Calculated properties

Formula	Space group	Method	Formation energy per atom [eV/atom]
Ba5Cu2	C2/c	r²SCAN	0.04
orthorhombic FGaS	Pmn2<sub>1</sub>	r2SCAN+rVV10	-1.62
orthorhombic Cr<sub>6</sub>Ge<sub>6</sub>Mg	Amm2	r²SCAN	-0.04
WSb2S	C2/m	r²SCAN	-0.29
orthorhombic Br<sub>5</sub>Cs<sub>2</sub>LiSn	Cmc2<sub>1</sub>	r2SCAN+rVV10	-1.57
K3TmNb2O8	P-3m1	r²SCAN	-2.86
rhombohedral Cl<sub>6</sub>KLi<sub>2</sub>Sb	R-3	r2SCAN+rVV10	-1.72
monoclinic AsLa<sub>2</sub>LiO<sub>6</sub>	C2/m	r²SCAN	-2.85